Computed values

DFT-HSE06 gives Ga4NP3 [P3m1] (at 6 GPa) a calculated direct band gap of 0.170 eV.
DFT-r2SCAN gives YWAs3 [P21/m] (-1% biaxial strain in the (001) plane) a longest W–neighbour distance in the first coordination sphere of 2.623 angstrom and an out-of-plane strain normal to (001) of 0.763 %.